strontium pyroantimonate (Cmcm, No. 63) | DFT (PBEsol) | formation energy -2.13 eV/atom